Simulation summary

Calculations on Li2MgPb [F-43m] with r2SCAN yield a volumetric mass density of 5.03 g cm⁻³, a cohesion energy of 2.26 eV atom⁻¹ and a density of states at the Fermi level of 0.084 per eV per atom.
Calculations on orthorhombic MnS·H₂O [Pmmn, #59] with r2SCAN+rVV10 yield an E_form of -1.01 eV atom⁻¹.
Calculations on trigonal Cu1 Te2 Y1 [P3m1, #156] with PBE yield a volumetric mass density of 5.93 g cm⁻³, an E_compound − E_competing phases of 25 meV atom⁻¹ and a cohesion energy of 4.03 eV atom⁻¹.
Calculations on Cr3AlSi5 [C2] with PBE yield a volumetric mass density of 4.89 g cm⁻³, an E_compound − E_competing phases of 8 meV atom⁻¹, a cohesion energy of 4.62 eV atom⁻¹ and a density of states at the Fermi level of 0.50 per eV per atom.
With r2SCAN, we obtain for cubic Ce1 Cl6 Cs2 In1 [Fm-3m, #225] a volumetric mass density of 3.18 g cm⁻³, an E_compound − E_competing phases of 52 meV atom⁻¹ and a cohesion energy of 3.73 eV atom⁻¹.
Calculations on monoclinic Bi1 S6 Y3 [C2/m, #12] with r2SCAN+rVV10 yield a net spin moment of 0.00 μB/atom.
With PBE, we obtain for ScTaO4 [I41/a] a volumetric mass density of 7.17 g cm⁻³, an E_compound − E_competing phases of 72 meV atom⁻¹ and a cohesion energy of 7.24 eV atom⁻¹.
Calculations on orthorhombic B4 Mg1 [Pnma, #62] with PBE yield a calculated minimum direct band gap of 0.74 eV.
With G0W0@r2SCAN, we obtain for tetragonal Ba2 O1 Se1 [P4/nmm, #129] (start: r²SCAN) a lowest direct QP gap from one-shot GW starting from r2SCAN of 3.73 eV and an offset of the smallest direct gap above the band gap in G0W0 starting from r2SCAN of 0.04 eV.
With HSE06, we obtain for monoclinic Ba1 K2 O2 [Cc, #9] a net spin moment of 0.00 μB/atom.
Calculations on monoclinic Cl4 K1 Nb1 O1 [C2, #5] with r2SCAN+rVV10 yield a calculated minimum direct band gap of 2.83 eV.
With r2SCAN+rVV10, we obtain for rhombohedral C1 I2 La2 [R-3m, #166] a cell volume per atom of 31.5 Å³/atom.